Relaxed structures from a DFT study of Cu on Ga's site next to N on As's site in GaAs (F-43m)

They can include metastable forms and reference structures, such as a clean host or a free molecule. Learned potentials proposed many of the starting structures, and made any amorphous part.

A periodic cell (As127CuGa127N, charge -2), relaxed in r2SCAN:
256
Lattice="-11.3358 11.3358 11.3358 11.3358 -11.3358 11.3358 11.3358 11.3358 -11.3358" pbc="T T T"
Ga 11.336 8.505 -8.505
As 12.756 7.086 -7.085
As 9.915 9.917 -7.086
Ga 11.339 5.665 -5.665
Ga 8.491 8.492 -5.675
Ga 11.333 11.334 -5.667
Ga 8.475 14.145 -5.671
As 9.917 7.084 -4.25
As 7.066 9.907 -4.263
As 9.914 12.747 -4.251
As 7.078 15.579 -4.252
As 7.087 4.246 -4.246
As 12.753 4.243 -4.243
Ga 5.621 8.483 -2.88
Ga 5.678 2.823 -2.823
Ga 11.346 2.813 -2.813
Ga 17.022 2.847 -2.847
Ga 8.503 5.66 -2.829
Ga 14.177 5.67 -2.839
Ga 11.335 8.503 -2.833
Ga 8.486 11.327 -2.844
Ga 5.654 14.152 -2.847
As 7.095 1.407 -1.407
As 12.747 1.386 -1.386
As 18.426 1.423 -1.423
As 4.255 4.246 -1.415
As 9.92 4.241 -1.41
As 15.594 4.252 -1.423
As 7.062 7.084 -1.439
As 12.754 7.084 -1.417
As 4.238 9.907 -1.435
As 9.914 9.922 -1.419
As 7.078 12.747 -1.423
As 4.249 15.579 -1.423
As 1.417 18.419 -1.417
Ga 5.694 -0.021 0.021
Ga 16.998 0.007 -0.007
Ga 2.841 2.829 0.002
Ga 8.522 2.807 0.021
Ga 14.176 2.823 -0.005
Ga 0.01 5.675 -0.01
Ga 5.673 5.66 0.002
Ga 11.339 5.66 0.002
Ga 2.826 8.492 -0.01
Ga 8.488 8.499 -0.013
Ga 5.657 11.327 -0.015
Ga 2.83 14.145 -0.026
Ga -0.003 17.003 0.002
Ga 11.393 -0.088 0.089
As 1.418 -1.41 1.41
As 7.119 -1.429 1.429
As 18.408 -1.418 1.419
As 4.26 1.41 1.419
As 9.93 1.383 1.429
As 15.584 1.412 1.42
As 7.091 4.241 1.419
As 12.753 4.241 1.418
As 1.418 4.251 1.416
As -1.416 7.086 1.414
As 4.251 7.084 1.416
As 9.911 7.083 1.41
As 1.415 9.917 1.414
As 7.082 9.922 1.413
As 4.25 12.747 1.412
As 1.42 15.575 1.405
As -1.421 18.422 1.419
As 12.668 -1.562 1.562
Ga 5.696 -2.839 2.839
Ga 16.968 -2.832 2.832
Ga 14.125 -0.054 2.768
Ga 2.841 -0.002 2.838
Ga 19.826 -0.003 2.83
Ga -0.002 2.834 2.834
Ga 5.688 2.813 2.845
Ga 11.34 2.805 2.839
Ga 16.999 2.826 2.825
Ga -2.833 5.668 2.832
Ga 2.837 5.665 2.838
Ga 8.504 5.66 2.838
Ga 14.173 5.661 2.825
Ga -0.004 8.505 2.835
Ga 5.668 8.503 2.834
Ga 11.332 8.501 2.831
Ga 2.834 11.334 2.832
Ga 8.504 11.347 2.83
Ga -0.001 14.169 2.833
Ga 5.676 14.174 2.824
Ga -2.845 17.011 2.844
Ga 2.84 17 2.825
Ga 8.59 -0.088 2.892
Cu 11.642 -3.141 3.141
As 7.122 -4.245 4.245
As 10.063 -1.562 4.167
As 15.48 -1.501 4.238
As 7.115 1.386 4.246
As 12.747 1.379 4.245
As 15.582 4.243 4.249
As 9.92 9.922 4.25
As 4.258 15.591 4.249
As 18.4 -4.253 4.253
As 4.26 -1.417 4.252
As 1.417 1.417 4.253
As 18.381 1.379 4.254
As -1.43 4.239 4.255
As 4.258 4.243 4.252
As 9.919 4.241 4.252
As -4.251 7.083 4.252
As 1.416 7.086 4.255
As 7.084 7.084 4.253
As 12.751 7.081 4.25
As -1.424 9.926 4.253
As 4.262 9.931 4.255
As 1.418 12.753 4.252
As 7.122 12.793 4.254
As -1.418 15.586 4.252
N 12.853 -4.351 4.351
Ga 11.596 -5.432 5.432
Ga 13.934 -3.095 5.432
Ga 5.692 -5.645 5.645
Ga 8.555 -2.768 5.624
Ga 11.269 -0.054 5.624
Ga 16.927 -0.072 5.647
Ga 14.146 2.81 5.645
Ga 16.985 -5.681 5.681
Ga 2.84 -2.825 5.672
Ga 5.678 0.005 5.675
Ga 2.831 2.839 5.675
Ga 8.496 2.823 5.675
Ga -0.009 5.664 5.675
Ga 5.662 5.67 5.675
Ga 11.327 5.661 5.672
Ga 16.998 5.661 5.666
Ga -2.832 8.498 5.676
Ga 2.837 8.511 5.675
Ga 8.503 8.505 5.668
Ga -5.663 11.334 5.676
Ga 0.003 11.334 5.676
Ga 5.693 11.362 5.665
Ga -2.833 14.165 5.676
Ga 2.841 14.175 5.666
As 12.752 -7.021 7.021
As 15.522 -4.251 7.021
As 10.002 -4.238 6.979
As 12.739 -1.501 6.979
As 7.103 -7.068 7.068
As 4.258 -4.249 7.081
As 1.42 -1.405 7.097
As 7.09 -1.42 7.083
As 4.25 1.424 7.093
As 9.921 1.412 7.083
As 15.569 1.398 7.068
As 12.75 4.243 7.081
As 1.414 4.255 7.093
As 7.078 4.252 7.093
As -7.078 7.085 7.093
As -1.417 7.084 7.095
As 4.247 7.087 7.093
As 9.906 7.081 7.097
As -4.245 9.917 7.095
As 1.417 9.919 7.095
As 7.09 9.924 7.085
As -1.416 12.746 7.095
As -7.081 12.751 7.09
As 4.258 12.76 7.084
Ga 8.574 -5.647 8.426
Ga 14.148 -0.072 8.426
Ga 11.354 -8.456 8.456
Ga 14.183 -5.681 8.484
Ga 5.676 -2.824 8.498
Ga 11.333 -2.832 8.467
Ga 2.83 0.026 8.527
Ga 8.495 0.007 8.497
Ga -0.01 2.838 8.51
Ga 5.654 2.847 8.52
Ga 11.326 2.826 8.498
Ga -2.839 5.661 8.513
Ga 2.81 5.691 8.526
Ga 8.475 5.671 8.527
Ga 14.167 5.661 8.497
Ga -5.647 8.491 8.523
Ga 0.005 8.497 8.531
Ga 5.663 8.512 8.51
Ga 11.334 8.502 8.502
Ga -8.495 11.334 8.507
Ga -2.814 11.315 8.529
Ga 2.84 11.341 8.513
Ga 8.51 11.351 8.491
As 12.753 -9.897 9.897
As 9.931 -7.072 9.901
As 7.122 -4.253 9.879
As 12.754 -4.253 9.899
As 4.25 -1.412 9.925
As 9.92 -1.418 9.907
As 7.078 1.423 9.925
As 12.755 1.379 9.879
As -1.415 4.253 9.925
As 4.234 4.268 9.938
As 9.914 4.251 9.925
As -4.221 7.09 9.95
As -7.076 9.917 9.926
As 4.248 9.916 9.925
As 9.915 9.923 9.916
As 1.419 1.457 9.957
As 1.411 7.091 9.957
As 7.045 7.083 9.957
As -1.406 9.907 9.953
Ga 11.338 -11.323 11.323
Ga 8.51 -8.491 11.321
Ga 5.693 -5.665 11.31
Ga 2.834 -2.831 11.338
Ga 8.504 -2.83 11.325
Ga -0.005 0.011 11.339
Ga 5.657 0.015 11.345
Ga 11.331 -0.003 11.325
Ga -2.841 2.839 11.329
Ga 8.486 2.845 11.345
Ga -5.658 5.661 11.331
Ga -8.495 8.498 11.338
Ga 8.49 8.506 11.339
Ga 2.812 2.91 11.408
Ga -0.066 5.712 11.39
Ga 5.591 5.689 11.408
Ga -2.746 8.444 11.425
Ga 2.79 8.568 11.39
As 9.915 -9.916 12.749
As 7.09 -7.085 12.748
As 4.262 -4.255 12.741
As 1.415 -1.413 12.755
As 7.082 -1.413 12.75
As -1.416 1.43 12.755
As 4.238 1.435 12.765
As 9.914 1.42 12.75
As -4.246 4.253 12.756
As 7.066 4.263 12.765
As 1.403 4.357 12.837
As -7.076 7.084 12.753
As 4.144 7.098 12.837
As -1.273 7.169 12.898
Ga -2.78 5.712 14.104
Ga 5.668 -2.834 14.169
Ga 2.826 0.011 14.18
Ga 8.488 0.013 14.173
Ga -0.003 2.869 14.168
Ga 5.621 2.88 14.189
Ga 2.598 5.904 14.431
As 4.251 -1.416 15.588
As 1.418 1.437 15.589
As 7.063 1.439 15.588
As 4.186 4.315 15.587
As -1.334 4.357 15.574
Ga 2.836 -2.837 17.007
Ga 0.01 0.011 16.997
Ga -2.762 2.91 16.983
Ga 2.847 2.852 17.017
As 1.418 -1.416 18.421
As -1.405 1.435 18.409
